First-principles data

Calculations on a surface W atom (bonded to 10 W, and to 2 C of the adsorbate; 0.2 Å above the adsorbate-free surface's top heavy atom) beside the adsorbed product of the step Ru(dmbd)(CO)3 → Ru(dmbd)(CO)2* + CO* (dmbd = 2,3-dimethylbutadiene) on adsorbate-free W (110) facet (0.88 nm⁻² coverage) with r2SCAN+rVV10 (remark: the product may have lower forms) yield a smallest bond length d(W–W) of 2.74 Å, a longest W–W bond of 3.24 Å, a closest W–C contact distance to the adsorbate of 2.17 Å and a max. W-C bond length (substrate-adsorbate) of 2.44 Å.